Computed values

Compound & Symmetry & Functional & Remark & Exothermicity of N$_{2}$ uptake (RPA) [eV per molecule] \\
\hline
TaNiB$_{2}$ & Pnma & the RPA on a reaction (on r2SCAN's orbitals) & - & 4.04 \\
hexagonal TaSi$_{2}$ & - & the RPA on a reaction (on r2SCAN's orbitals) & - & 3.82 \\
TaRu$_{3}$ & P-6m2 & the RPA on a reaction (on r2SCAN's orbitals, with some energies from r2SCAN) & from its rivals & 2.73 \\
TaSb2 & C2/m & the RPA on a reaction (on r2SCAN's orbitals) & - & 3.43 \\